r2SCAN+rVV10+SOC predicts that PtZr2S3Te3 in Cm (remark: doubtful: it includes the strain energy of another functional's geometry) has a heat of formation of -1.05 eV atom⁻¹. MS2 predicts that ScMnRhPt in F-43m has a heat of formation of -0.78 eV atom⁻¹. PET-OMAD-S (machine-learned potential) predicts that In3Ga2P5 in I-4m2 has a heat of formation of -0.26 eV atom⁻¹. DFT (r2SCAN) predicts that Zr2Au4ZnAl in P-3m1 has a heat of formation of -0.56 eV atom⁻¹. DFT (r2SCAN) predicts that Mn2AlGe in I4mm (remark: doubtful: the cells may be in different spin or electronic states, so their differences needn't come from the stated change) has a heat of formation of 0.04 eV atom⁻¹. DFT (r2SCAN) predicts that Na4Br2IClF4 in Amm2 has a heat of formation of -1.94 eV atom⁻¹. DFT (PBEsol) predicts that Hg5S3SeTe in R3m has a heat of formation of -0.17 eV atom⁻¹. DFT (r2SCAN) gives Zr2NiGe in P21/m a heat of formation of -0.71 eV atom⁻¹. OFR2 predicts that AuCu4In in P3m1 has a heat of formation of 0.17 eV atom⁻¹. hybrid DFT (HSE06) predicts that Ti2Zn in P63/mmc (remark: doubtful: a missing or small moment may come from starting with too little spin, or none) has a heat of formation of -0.03 eV atom⁻¹. hybrid DFT (HSE06) gives Pb3GeSi10 in R3m (remark: doubtful: it includes the strain energy of another functional's geometry) a heat of formation of 0.27 eV atom⁻¹. PET-OMAD-S (machine-learned potential) gives Zn2Pb2Bi3As in C2 a heat of formation of 0.14 eV atom⁻¹. AM05 gives V5FeRu2 in Cmmm (remark: doubtful: it includes the strain energy of another functional's geometry) a heat of formation of -0.24 eV atom⁻¹. MS2 gives Ti4AuInC2 in P-6m2 a heat of formation of -0.72 eV atom⁻¹. DFT (r2SCAN) gives W2TaVC4 in R-3m a heat of formation of -0.22 eV atom⁻¹. MACE-MPA-0 (machine-learned potential) predicts that K2PdH6 in Fm-3m has a heat of formation of -0.28 eV atom⁻¹.